First-principles data

When the neutral Ir vacancy (V_{Ir}) (next to 2 In and 10 Ir) in Ir₇In in Fm-3m, #225 (32-atom supercell) is calculated with LAK, the DOS within ~0.4 eV of EF is 0.733 states/eV per atom. We ran vdW-DF-C09 on Y₃Ag₃Si₂Ge in P31m, #157 and found that its DOS within ~0.4 eV of EF is 0.197 states/eV per atom. We ran rMS-RPBEl on Ba₂CuO₃ in Immm, #71 and found that its DOS within ~0.4 eV of EF is 0.120 states/eV per atom. We ran DFT-HSE06 on a neutral S vacancy (site 5 of 5) in Nb2W2S5Se3 in Cm (24-atom cell) (remark: doubtful: the average over energy may be far from the value at the Fermi level itself, and can even change the other way) and found that its DOS within ~0.4 eV of EF is 0.150 states/eV per atom.